r2SCAN+rVV10 and HSE06 gives NpH₃CPO₅ in P-1 a strongest infrared line of 1083 cm-1, a strongest infrared line's intensity of 1780 km/mol, a total infrared intensity of 5903 km/mol and a highest polar longitudinal frequency of 3143 cm-1.

r2SCAN and HSE06 predicts that RhCa₂F₈ in C2/m has a strongest infrared line of 646 cm-1, a strongest infrared line's intensity of 548 km/mol, a total infrared intensity of 3287 km/mol and a highest polar longitudinal frequency of 716 cm-1.

r²SCAN gives Ag2PdSnF8 in P-1 a strongest infrared line of 506 cm-1, a strongest infrared line's intensity of 444 km/mol, a total infrared intensity of 2303 km/mol and a highest polar longitudinal frequency of 607 cm-1.

r²SCAN gives YRbO₂ in R-3m a strongest infrared line of 249 cm-1, a strongest infrared line's intensity of 2012 km/mol, a total infrared intensity of 2654 km/mol and a highest polar longitudinal frequency of 521 cm-1.

r2SCAN+U and HSE06 gives Tl₂Co(H₂P₂O₇)₂·2H₂O in P-1 a strongest infrared line of 2616 cm-1, a strongest infrared line's intensity of 8707 km/mol, a total infrared intensity of 37716 km/mol and a highest polar longitudinal frequency of 3438 cm-1.

r²SCAN gives MgGeAs₂ in I-42d a strongest infrared line of 293 cm-1, a strongest infrared line's intensity of 630 km/mol, a total infrared intensity of 952 km/mol and a highest polar longitudinal frequency of 322 cm-1.

r2SCAN+U and HSE06 gives WScBa₂O₆ in R-3m a strongest infrared line of 235 cm-1, a strongest infrared line's intensity of 3366 km/mol, a total infrared intensity of 13194 km/mol and a highest polar longitudinal frequency of 666 cm-1.

r²SCAN gives Cu₂BaO₄ in I4₁/a a strongest infrared line of 628 cm-1, a strongest infrared line's intensity of 919 km/mol, a total infrared intensity of 2714 km/mol and a highest polar longitudinal frequency of 676 cm-1.